| Crystal | Case | Theory | Remark | Result |
|---|---|---|---|---|
| the reaction Ni(CH3N(CH3)CH2C(CH3)O)* → Ni* + CH3N(CH3)CH2C(CH3)O* on Ni(111) | - | r²SCAN+rVV10//rev-vdW-DF2 | the same calculation in rev-vdW-DF2 missed its lab check; close to its periodic image, so may depend on the cell's size | reaction barrier measured from the adsorbed reactant 0.35 eV |
| dissociation of adsorbed Al(CH3)Br into Al(CH3)* and Br* on Al-terminated Al3Ti(110) | - | optB88-vdW//rev-vdW-DF2 | the same calculation in rev-vdW-DF2 missed its lab check; the top lies below the separated reactants or products | reaction barrier measured from the adsorbed reactant 0.14 eV |
| CCCC* + C2* formation from open-chain C6* on the Ir(211) slab | chain-C6: a chain of bare carbon atoms | r²SCAN+rVV10//rev-vdW-DF2 | the same calculation in rev-vdW-DF2 missed its lab check | reaction barrier measured from the adsorbed reactant 1.44 eV |
| *CH2CNH → *CHCNH + *H over Rh(111) | - | rev-vdW-DF2 | this method missed its lab check | reaction barrier measured from the adsorbed reactant 0.72 eV; ETS − E(gas-phase reactant) -1.66 eV |